Task: estimate the r2SCAN with HSE06 band edges result for the Zr_Zn defect in wurtsalt ZnZrN2 (in equilibrium with the phases into which the crystal would decompose) (remark: further charges may be stable).
Answer: defect formation energy of the +2 charge state for E_F at the valence band edge -2.37 eV